Simulation summary

| crystal | space group | theory | computed smallest direct gap [eV] | hole mass (harmonic mean over directions) [m_e] |
|---|---|---|---|---|
| ZnInGaSe2Te2 | C2 | HSE03 | 1.552 | 0.248 |